Computed values

Copper on the boron site in boron nitride in F-43m (charge -1, 1 unpaired electron) was studied in HSE06 (remark: rough, as its electronic state depends on the k-points; the force constants are rough), where its stretching force constant between Cu and N (the 2 nearest N) equals 17.7 eV/Å² and its stretching force constant between Cu and N (the 3rd to 4th nearest N) equals 16.6 eV/Å².